DFT results

formula; space group; system; method; remark; result
K atom inserted into amorphous CaMgSi2O6; -; +1 charge state, Fermi level at the middle of the gap, averaged over supercells using the most stable site in each; PBEsol on r2SCAN geometries; "not checked against measurements; a learned potential made the glass"; "E_sol vs. bulk K -1.67 eV; incorporation energy relative to an isolated K atom -2.59 eV"
an extra Cu atom in amorphous Si3N4; -; charge -1, Fermi level at mid-gap, mean over cells' lowest sites; PBEsol on r2SCAN geometries; "not checked against measurements; a learned potential made the glass; the guest binds to a flaw of the glass in some cells"; "E_sol vs. bulk Cu 1.55 eV; incorporation energy relative to an isolated Cu atom -2.53 eV"
Ir atom inserted into amorphous Al2O3; -; -1 charge state, Fermi level at the middle of the gap, averaged over supercells using the most stable site in each; PBEsol on r2SCAN geometries; "not checked against measurements; a learned potential made the glass"; "E_sol vs. bulk Ir 4.67 eV; incorporation energy relative to an isolated Ir atom -3.70 eV"
VN; P-6m2; aluminum atom occupying a vanadium lattice site (Al(V)), chemical-potential range limited by precipitation of the pure elements or by vacancies forming spontaneously, without other compounds as competing phases; RPBE on r2SCAN geometries; "not checked against measurements; a structure wasn't relaxed in its final electronic state"; "heat of solution of bulk aluminum at the V-rich limit 2.29 eV; heat of solution of bulk aluminum at the N-rich limit 0.35 eV"
porous OSG (SiCOH) network of composition Si27C18O45H54 with three Si atoms for every two methyl groups; -; one He atom, at the minimum-energy site of one simulation cell, centre 2.72 Å from the closest atom of the guest-free glass, closest contact He···H = 2.75 Å; rev-vdW-DF2 on r2SCAN+rVV10 geometries; "not checked against measurements; the glass is a bond-switching model"; incorporation energy relative to the isolated gas species (negative if bound) -0.04 eV
Al atom inserted into amorphous Ta40W35Si25; -; relaxation started from the biggest holes in the network, averaged over sites; r2SCAN meta-GGA; "not checked against measurements; a learned potential made the glass; the glass settled further at some sites"; E_sol vs. bulk Al 0.54 eV
extra Ru atom in OSG (SiCOH) with a methyl group on every Si; -; net charge 0, mean of per-cell minimum-energy sites; r2SCAN+rVV10 on r2SCAN geometries; "not checked against measurements; the glass is a bond-switching model"; "E_sol vs. bulk Ru 4.23 eV; incorporation energy relative to an isolated Ru atom -2.44 eV"
borosilicate glass with four B for every 15 Si, containing one interstitial Cu atom; -; +2 charge state, Fermi level at the middle of the gap, averaged over supercells using the most stable site in each; r2SCAN meta-GGA; "not checked against measurements; the glass is a bond-switching model"; "E_sol vs. bulk Cu 5.26 eV; incorporation energy relative to an isolated Cu atom 1.36 eV"
Cd atom inserted into amorphous InGaZnO4; -; +2 charge state, Fermi level at the middle of the gap, averaged over supercells using the most stable site in each; DD-PBE0 on r2SCAN geometries; "not checked against measurements; a learned potential made the glass; the glass settled further in some cells"; incorporation energy relative to an isolated Cd atom -3.23 eV
WSi2; I4/mmm; cobalt atom occupying a tungsten lattice site (Co(W)), chemical-potential range limited by precipitation of the pure elements or by vacancies forming spontaneously, without other compounds as competing phases; RPBE on r2SCAN geometries; "not checked against measurements; may not be converged with the cell's size; the lone guest isn't fully relaxed"; "heat of solution of bulk cobalt at the W-rich limit 1.43 eV; heat of solution of bulk cobalt at the Si-rich limit 0.52 eV"
amorphous SiO2 containing one OH for every six silicon atoms (simulated as Si36O75H6); -; one Xe atom, at the minimum-energy site of one simulation cell, centre 2.97 Å from the closest atom of the guest-free glass, closest contact Xe···O = 3.22 Å; rev-vdW-DF2 on r2SCAN+rVV10 geometries; "not checked against measurements; the glass is a bond-switching model"; incorporation energy relative to the isolated gas species (negative if bound) 0.00 eV
Zr; P63/mmc; copper at an interstitial site (Cu(i)); RPBE on r2SCAN geometries; not checked against measurements; impurity formation energy of Cu with μ_Cu = E_bulk(Cu) 1.56 eV
Co; Fm-3m; nitrogen at an interstitial site (N(i)), ferromagnetic state, most favorable site, N–Co coordination number 6, N from gaseous N2; RPBE; this method missed its lab check on heats of solution; "solution energy without ZPE correction 0.71 eV; ZPE-corrected solution energy 0.74 eV"
Cu atom inserted into amorphous In2O3; -; +2 charge state, Fermi level at the middle of the gap, averaged over supercells using the most stable site in each; PBEsol on r2SCAN geometries; "not checked against measurements; a learned potential made the glass"; "E_sol vs. bulk Cu -1.08 eV; incorporation energy relative to an isolated Cu atom -5.16 eV"
low-density non-crystalline SiO2; -; one NH3 molecule, at the minimum-energy site of one simulation cell, centre 2.45 Å from the closest atom of the guest-free glass, closest contact N···Si = 2.00 Å; r2SCAN on r2SCAN+rVV10 geometries; "not checked against measurements; the glass is a bond-switching model"; incorporation energy relative to the isolated gas species (negative if bound) -0.82 eV
an extra La atom in hydrogenated amorphous silicon, with 10% H; -; charge +2, Fermi level at mid-gap, mean over cells' lowest sites; PBEsol on r2SCAN geometries; "not checked against measurements; a learned potential made the glass; charge or spin leaves the guest in some cells; the glass settled further in some cells"; "E_sol vs. bulk La -1.28 eV; incorporation energy relative to an isolated La atom -6.02 eV"
Cu atom inserted into amorphous Nb2O5; -; +2 charge state, Fermi level at the middle of the gap, averaged over supercells using the most stable site in each; r2SCAN+rVV10 on r2SCAN geometries; "not checked against measurements; a learned potential made the glass; the glass settled further in some cells"; "E_sol vs. bulk Cu -0.76 eV; incorporation energy relative to an isolated Cu atom -4.90 eV"
vitreous Al2O3; -; one Ne atom, at the minimum-energy site of one simulation cell, centre 2.51 Å from the closest atom of the guest-free glass, closest contact Ne···O = 2.60 Å; rev-vdW-DF2 on r2SCAN+rVV10 geometries; "not checked against measurements; a learned potential made the glass"; incorporation energy relative to the isolated gas species (negative if bound) 0.33 eV
TiSi2; Fddd; O trapped at a vacancy of Ti, O next to 2 Si, including the vacancy's formation, O taken from H2O with release of H2, removed Ti referred to the pure element; r2SCAN+rVV10 on rescaled r2SCAN geometries; not checked against measurements; "solution energy without ZPE correction 3.99 eV; energy of dissolution (r2SCAN ZPVE included) 3.76 eV"
Ca atom inserted into amorphous InGaZnO4; -; +2 charge state, Fermi level at the middle of the gap, averaged over supercells using the most stable site in each; HSE06 on r2SCAN geometries; "not checked against measurements; a learned potential made the glass"; incorporation energy relative to an isolated Ca atom -8.13 eV
Mo3Si; Pm-3n; fluorine at an interstitial site (F(i)), ground-state site, F source gas: F2; PBEsol on rescaled r2SCAN geometries; not checked against measurements; "solution energy without ZPE correction 2.14 eV; energy of dissolution (r2SCAN ZPVE included) 2.18 eV"
Sb atom inserted into amorphous Si3N4; -; +2 charge state, Fermi level at the middle of the gap, averaged over supercells using the most stable site in each; r2SCAN+rVV10 on r2SCAN geometries; "not checked against measurements; a learned potential made the glass; the guest binds to a flaw of the glass in some cells"; "E_sol vs. bulk Sb 4.00 eV; incorporation energy relative to an isolated Sb atom 1.21 eV"
interstitial Ru impurity in carbon-doped silicon oxide (SiCOH) with 2 CH3 per 3 Si; -; +1 charge state, Fermi level at the middle of the gap, averaged over supercells using the most stable site in each; r2SCAN meta-GGA; "not checked against measurements; the glass is a bond-switching model"; "E_sol vs. bulk Ru 4.92 eV; incorporation energy relative to an isolated Ru atom -1.35 eV"
H-containing amorphous SiOCN (11 at.% H, simulated as Si40O40N18C10H14); -; one NH3 molecule, at the minimum-energy site of one simulation cell, centre 2.25 Å from the closest atom of the guest-free glass, closest contact H···O = 2.10 Å; r2SCAN on r2SCAN+rVV10 geometries; "not checked against measurements; the glass is a bond-switching model"; incorporation energy relative to the isolated gas species (negative if bound) -0.46 eV
an extra Mo atom in amorphous La2O3; -; charge +6, Fermi level at mid-gap, mean over cells' lowest sites; PBEsol on r2SCAN geometries; "not checked against measurements; a learned potential made the glass; the glass settled further in some cells; this method may prefer other sites"; "E_sol vs. bulk Mo 0.40 eV; incorporation energy relative to an isolated Mo atom -6.72 eV"
an extra Ag atom in amorphous SiO2; -; charge -1, Fermi level at mid-gap, mean over cells' lowest sites; PBEsol on r2SCAN geometries; "not checked against measurements; a learned potential made the glass"; "E_sol vs. bulk Ag 4.34 eV; incorporation energy relative to an isolated Ag atom 1.25 eV"
amorphous Si4O5N2; -; one H2O molecule, at one cell's lowest site, centred 2.66 Å from the nearest atom of the undisturbed glass, closest contact H to O 2.11 Å; r2SCAN+rVV10; "not checked against measurements; a learned potential made the glass; for the intact gas, which may also react with the glass"; "incorporation energy relative to the isolated gas species (negative if bound) -0.70 eV; zero-point energy (ZPE) contribution to the energy of solution 0.10 eV"
vitreous Al2SiO5; -; one triplet O2 molecule, at the minimum-energy site of one simulation cell, centre 2.72 Å from the closest atom of the guest-free glass, closest contact O···Al = 2.67 Å; r2SCAN on r2SCAN+rVV10 geometries; "not checked against measurements; a learned potential made the glass; the search can miss sites where the gas takes an electron or reacts"; incorporation energy relative to the isolated gas species (negative if bound) -0.05 eV
MoP; P-6m2; ruthenium atom occupying a molybdenum lattice site (Ru(Mo)); r2SCAN meta-GGA; not checked against measurements; solution energy of Ru relative to bulk Ru and bulk Mo 0.84 eV
an extra Y atom in hydrogenated amorphous silicon nitride (SiN:H) with 20% H; -; charge 0, mean over cells' lowest sites; r2SCAN meta-GGA; "not checked against measurements; the glass is a bond-switching model; the guest binds to a flaw of the glass in some cells"; "E_sol vs. bulk Y -1.03 eV; incorporation energy relative to an isolated Y atom -5.14 eV"
an extra Sb atom in hydrogenated amorphous silicon carbonitride (SiCN:H) with 39% H; -; charge +3, Fermi level at mid-gap, mean over cells' lowest sites; r2SCAN meta-GGA; "not checked against measurements; the glass is a bond-switching model; the glass settled further in some cells"; "E_sol vs. bulk Sb 7.32 eV; incorporation energy relative to an isolated Sb atom 4.78 eV"
hydrogenated amorphous silicon carbonitride (SiCN:H) with 21% H (modelled as Si46N32C26H28); -; one Xe atom, at one cell's lowest site, centred 2.35 Å from the nearest atom of the undisturbed glass, closest contact Xe to H 2.54 Å; PBE0-D3(BJ) on r2SCAN+rVV10 geometries; "not checked against measurements; the glass is a bond-switching model"; incorporation energy relative to the isolated gas species (negative if bound) 0.07 eV